First-principles data

the reaction MoF6* → MoF5* + F* on Si-terminated tetragonal MoSi2(112) was studied in harmonic transition-state theory on optB88-vdW//rev-vdW-DF2 (remark: the same calculation in rev-vdW-DF2 missed its lab check on barriers; the saddle is mainly another motion than the bond's breaking), where its decadic logarithm of the forward rate coefficient in s⁻¹ at 200 °C equals 9.0, its decadic logarithm of the forward rate coefficient in s⁻¹ at 300 °C equals 9.6, its decadic logarithm of the forward rate coefficient in s⁻¹ at 400 °C equals 10.1, its lg(k_rev/s⁻¹) at 300 °C, site-normalised, unit coverages equals 0.6 and its log10 of the probability of reaction per surface impingement from the gas at 300 °C equals 0.0. loss of one H atom from adsorbed N(CH3)2 to the surface, forming CH3NCH2* and H*, on Al-terminated CuAl2(001) (θ phase) was studied in harmonic transition-state theory on rev-vdW-DF2 (remark: this method missed its lab check on barriers; the barrier may be too low, as DFT didn't follow the whole path), where its decadic logarithm of the forward rate coefficient in s⁻¹ at 200 °C equals 4.2, its decadic logarithm of the forward rate coefficient in s⁻¹ at 300 °C equals 5.8, its decadic logarithm of the forward rate coefficient in s⁻¹ at 400 °C equals 6.9 and its lg(k_rev/s⁻¹) at 300 °C, site-normalised, unit coverages equals 3.4. Within harmonic transition-state theory on RPBE//rev-vdW-DF2, SiHF3* → SiF3* + H* on W(110) (remark: it probably has a faster way to split; no saddle was found on the path; the reactant is unbound in this method, so this means little) is found to have a decadic logarithm of the forward rate coefficient in s⁻¹ at 200 °C of 13.0, a decadic logarithm of the forward rate coefficient in s⁻¹ at 300 °C of 13.1 and a decadic logarithm of the forward rate coefficient in s⁻¹ at 400 °C of 13.1. Within harmonic transition-state theory on optB88-vdW//rev-vdW-DF2, C2H2* + O* → CHC* + OH* on Ru(0001) (remark: the same calculation in rev-vdW-DF2 missed its lab check on barriers) is found to have a log10 of the forward rate constant in site⁻¹ s⁻¹ at 200 °C and unit coverages of -5.2, a log10 of the forward rate constant in site⁻¹ s⁻¹ at 300 °C and unit coverages of -1.9, a log10 of the forward rate constant in site⁻¹ s⁻¹ at 400 °C and unit coverages of 0.4 and a lg(k_rev/s⁻¹) at 300 °C, site-normalised, unit coverages of 3.4. CHC(a) → C2(a) + H(a) on IrAl(110)-Al/Ir was studied in harmonic transition-state theory on RPBE//rev-vdW-DF2, where its decadic logarithm of the forward rate coefficient in s⁻¹ at 200 °C equals 2.3, its decadic logarithm of the forward rate coefficient in s⁻¹ at 300 °C equals 4.2, its decadic logarithm of the forward rate coefficient in s⁻¹ at 400 °C equals 5.6 and its lg(k_rev/s⁻¹) at 300 °C, site-normalised, unit coverages equals 3.7. Al(CH3CH(CH2)CH3)2 + RhCl(PF3)2 → Al(CH3CH(CH2)CH3)2Cl + Rh(PF3)2 (all species adsorbed, RhAl(110), Al/Rh termination) was studied in harmonic transition-state theory on rev-vdW-DF2 (remark: this method missed its lab check on barriers; no saddle, as the path falls straight to the products), where its log10 of the forward rate constant in site⁻¹ s⁻¹ at 200 °C and unit coverages equals 11.3, its log10 of the forward rate constant in site⁻¹ s⁻¹ at 300 °C and unit coverages equals 11.6 and its log10 of the forward rate constant in site⁻¹ s⁻¹ at 400 °C and unit coverages equals 11.9. Within harmonic transition-state theory on RPBE//rev-vdW-DF2, SiO* → O* + Si* on Ir(211) (remark: the saddle has no imaginary mode on a rigid slab) is found to have a decadic logarithm of the forward rate coefficient in s⁻¹ at 200 °C of -1.1, a decadic logarithm of the forward rate coefficient in s⁻¹ at 300 °C of 1.4, a decadic logarithm of the forward rate coefficient in s⁻¹ at 400 °C of 3.1, a lg(k_rev/s⁻¹) at 300 °C, site-normalised, unit coverages of 1.1 and a log10 of the probability of reaction per surface impingement from the gas at 300 °C of 0.0. Within harmonic transition-state theory on rev-vdW-DF2, cyclo[CH2CH2CH2CH2CHCH](ads) → cyclo[CH2CH2CH2CHCHCH](ads) + H(ads) over Al-terminated Al3Ti (110) (remark: this method missed its lab check on barriers) is found to have a decadic logarithm of the forward rate coefficient in s⁻¹ at 200 °C of 2.5, a decadic logarithm of the forward rate coefficient in s⁻¹ at 300 °C of 4.2, a decadic logarithm of the forward rate coefficient in s⁻¹ at 400 °C of 5.4 and a log10 of the probability of reaction per surface impingement from the gas at 300 °C of -7.1. CHCHCHC* → CCHCHC* + H* on Rh(211) was studied in harmonic transition-state theory on r2SCAN+rVV10//rev-vdW-DF2 (remark: the same calculation in rev-vdW-DF2 missed its lab check on barriers; the slab's lower magnetic state isn't used), where its decadic logarithm of the forward rate coefficient in s⁻¹ at 200 °C equals 6.4, its decadic logarithm of the forward rate coefficient in s⁻¹ at 300 °C equals 7.6, its decadic logarithm of the forward rate coefficient in s⁻¹ at 400 °C equals 8.5 and its lg(k_rev/s⁻¹) at 300 °C, site-normalised, unit coverages equals 4.6. Ti(NH2)Br4(a) → Ti(NH2)Br3(a) + Br(a) on TiN(100)-N/Ti was studied in harmonic transition-state theory on optB88-vdW//rev-vdW-DF2 (remark: the same calculation in rev-vdW-DF2 missed its lab check on barriers), where its decadic logarithm of the forward rate coefficient in s⁻¹ at 200 °C equals 7.6, its decadic logarithm of the forward rate coefficient in s⁻¹ at 300 °C equals 8.4, its decadic logarithm of the forward rate coefficient in s⁻¹ at 400 °C equals 9.0 and its lg(k_rev/s⁻¹) at 300 °C, site-normalised, unit coverages equals 0.4. CHOH(ads) → COH(ads) + H(ads) on Si-terminated NiSi2(111) was studied in harmonic transition-state theory on optB88-vdW//rev-vdW-DF2 (remark: the same calculation in rev-vdW-DF2 missed its lab check on barriers), where its decadic logarithm of the forward rate coefficient in s⁻¹ at 200 °C equals -1.1, its decadic logarithm of the forward rate coefficient in s⁻¹ at 300 °C equals 1.4, its decadic logarithm of the forward rate coefficient in s⁻¹ at 400 °C equals 3.1 and its lg(k_rev/s⁻¹) at 300 °C, site-normalised, unit coverages equals 5.8. Within harmonic transition-state theory on r2SCAN+rVV10//rev-vdW-DF2, the reaction Ti(N(CH3)2)* + H* → Ti* + HN(CH3)2* on Si/Ti-terminated C54-TiSi2(131) (axes a < b < c) (remark: the same calculation in rev-vdW-DF2 missed its lab check on barriers) is found to have a log10 of the forward rate constant in site⁻¹ s⁻¹ at 200 °C and unit coverages of -0.6, a log10 of the forward rate constant in site⁻¹ s⁻¹ at 300 °C and unit coverages of 1.8, a log10 of the forward rate constant in site⁻¹ s⁻¹ at 400 °C and unit coverages of 3.4 and a lg(k_rev/s⁻¹) at 300 °C, site-normalised, unit coverages of 6.3. Within harmonic transition-state theory on optB88-vdW//rev-vdW-DF2, the elementary step MoF6* → MoF5* + F* on CH3-covered Mo(110) with 5.3 preadsorbed CH3 per nm² (in-plane cell area 1.12 nm²) (remark: the same calculation in rev-vdW-DF2 missed its lab check on clean surfaces' barriers; the barrier may be too high, as the path starts above the reactants' lowest state; may be too fast, as any rise to the separated fragments isn't counted) is found to have a decadic logarithm of the forward rate coefficient in s⁻¹ at 200 °C of 7.4, a decadic logarithm of the forward rate coefficient in s⁻¹ at 300 °C of 8.3, a decadic logarithm of the forward rate coefficient in s⁻¹ at 400 °C of 9.0 and a common logarithm of the reaction probability per surface collision from the gas phase at 300 °C, layer blocking not included of 0.0. CH3F(ads) → CH3(ads) + F(ads) on Al-terminated Al3Ta(110) was studied in harmonic transition-state theory on optB88-vdW//rev-vdW-DF2 (remark: the same calculation in rev-vdW-DF2 missed its lab check on barriers), where its decadic logarithm of the forward rate coefficient in s⁻¹ at 200 °C equals 9.3, its decadic logarithm of the forward rate coefficient in s⁻¹ at 300 °C equals 10.0, its decadic logarithm of the forward rate coefficient in s⁻¹ at 400 °C equals 10.4, its lg(k_rev/s⁻¹) at 300 °C, site-normalised, unit coverages equals -10.4 and its log10 of the probability of reaction per surface impingement from the gas at 300 °C equals -2.2. the reaction Sc(Me-amd)2* → Sc(CH3NC(CH3)NCH2)(Me-amd)* + H* on Al/Sc-terminated Al3Sc(111) (Me-amd: N,N'-dimethylacetamidinate) was studied in harmonic transition-state theory on r2SCAN+rVV10//rev-vdW-DF2 (remark: the same calculation in rev-vdW-DF2 missed its lab check on barriers), where its decadic logarithm of the forward rate coefficient in s⁻¹ at 200 °C equals 4.2, its decadic logarithm of the forward rate coefficient in s⁻¹ at 300 °C equals 5.7, its decadic logarithm of the forward rate coefficient in s⁻¹ at 400 °C equals 6.8 and its lg(k_rev/s⁻¹) at 300 °C, site-normalised, unit coverages equals 4.8. Within harmonic transition-state theory on RPBE//rev-vdW-DF2, AlH(CH3)F(ads) → AlH(CH3)(ads) + F(ads) on Al-terminated RuAl(100) is found to have a decadic logarithm of the forward rate coefficient in s⁻¹ at 200 °C of 3.2, a decadic logarithm of the forward rate coefficient in s⁻¹ at 300 °C of 4.9, a decadic logarithm of the forward rate coefficient in s⁻¹ at 400 °C of 6.2, a lg(k_rev/s⁻¹) at 300 °C, site-normalised, unit coverages of 9.5 and a log10 of the probability of reaction per surface impingement from the gas at 300 °C of 0.0. Within harmonic transition-state theory on optB88-vdW//rev-vdW-DF2, the reaction SiHN(CH3)2* → N(CH3)2* + SiH* on Si-terminated NbSi2(10-12) (remark: the same calculation in rev-vdW-DF2 missed its lab check on barriers; the barrier may be too low, as DFT didn't follow the whole path) is found to have a decadic logarithm of the forward rate coefficient in s⁻¹ at 200 °C of 10.3, a decadic logarithm of the forward rate coefficient in s⁻¹ at 300 °C of 10.8, a decadic logarithm of the forward rate coefficient in s⁻¹ at 400 °C of 11.1 and a lg(k_rev/s⁻¹) at 300 °C, site-normalised, unit coverages of 7.1. Within harmonic transition-state theory on optB88-vdW//rev-vdW-DF2, SiHOH(ads) → OH(ads) + SiH(ads) on Si-terminated t-WSi2(112) (remark: the same calculation in rev-vdW-DF2 missed its lab check on barriers) is found to have a decadic logarithm of the forward rate coefficient in s⁻¹ at 200 °C of 8.2, a decadic logarithm of the forward rate coefficient in s⁻¹ at 300 °C of 8.9 and a decadic logarithm of the forward rate coefficient in s⁻¹ at 400 °C of 9.5. CH3C(N)NC(CH2)O* → CH3C(N)NCCH2* + O* on Cu(111) was studied in harmonic transition-state theory on rev-vdW-DF2 (remark: this method missed its lab check on barriers), where its decadic logarithm of the forward rate coefficient in s⁻¹ at 200 °C equals -1.2, its decadic logarithm of the forward rate coefficient in s⁻¹ at 300 °C equals 1.4, its decadic logarithm of the forward rate coefficient in s⁻¹ at 400 °C equals 3.2 and its lg(k_rev/s⁻¹) at 300 °C, site-normalised, unit coverages equals 9.7. the reaction SiCH3* → CH3* + Si* on Si-terminated MnP-type RhSi(011) (axes b < a < c) was studied in harmonic transition-state theory on optB88-vdW//rev-vdW-DF2 (remark: the same calculation in rev-vdW-DF2 missed its lab check on barriers), where its decadic logarithm of the forward rate coefficient in s⁻¹ at 200 °C equals 1.4, its decadic logarithm of the forward rate coefficient in s⁻¹ at 300 °C equals 3.3, its decadic logarithm of the forward rate coefficient in s⁻¹ at 400 °C equals 4.7 and its lg(k_rev/s⁻¹) at 300 °C, site-normalised, unit coverages equals 1.1. Hf(NH2)Cl(a) → Hf(NH)Cl(a) + H(a) on HfN(100)-Hf/N was studied in harmonic transition-state theory on RPBE//rev-vdW-DF2 (remark: the program warned about an electronic state; the barrier may be too low, as DFT didn't follow the whole path), where its decadic logarithm of the forward rate coefficient in s⁻¹ at 200 °C equals 5.5, its decadic logarithm of the forward rate coefficient in s⁻¹ at 300 °C equals 6.8, its decadic logarithm of the forward rate coefficient in s⁻¹ at 400 °C equals 7.7 and its lg(k_rev/s⁻¹) at 300 °C, site-normalised, unit coverages equals 1.5. CH2C(ads) → CHC(ads) + H(ads) on TiSi(210) (Si termination, b < c < a setting) was studied in harmonic transition-state theory on optB88-vdW//rev-vdW-DF2 (remark: the same calculation in rev-vdW-DF2 missed its lab check on barriers), where its decadic logarithm of the forward rate coefficient in s⁻¹ at 200 °C equals 2.6, its decadic logarithm of the forward rate coefficient in s⁻¹ at 300 °C equals 4.4, its decadic logarithm of the forward rate coefficient in s⁻¹ at 400 °C equals 5.7 and its lg(k_rev/s⁻¹) at 300 °C, site-normalised, unit coverages equals 7.1. the reaction B2* → 2 B* on Ni/Si-terminated NiSi(111) was studied in harmonic transition-state theory on optB88-vdW//rev-vdW-DF2 (remark: the same calculation in rev-vdW-DF2 missed its lab check on barriers; the saddle has no imaginary mode on a rigid slab; the barrier may be too low, as DFT didn't follow the whole path), where its decadic logarithm of the forward rate coefficient in s⁻¹ at 200 °C equals 6.6, its decadic logarithm of the forward rate coefficient in s⁻¹ at 300 °C equals 7.7, its decadic logarithm of the forward rate coefficient in s⁻¹ at 400 °C equals 8.4 and its lg(k_rev/s⁻¹) at 300 °C, site-normalised, unit coverages equals 2.7. Within harmonic transition-state theory on r2SCAN+rVV10//rev-vdW-DF2, SiClI2(a) → SiI2(a) + Cl(a) on CoSi2(110)-Co/Si (remark: the same calculation in rev-vdW-DF2 missed its lab check on barriers) is found to have a decadic logarithm of the forward rate coefficient in s⁻¹ at 200 °C of 7.1, a decadic logarithm of the forward rate coefficient in s⁻¹ at 300 °C of 8.1 and a decadic logarithm of the forward rate coefficient in s⁻¹ at 400 °C of 8.7.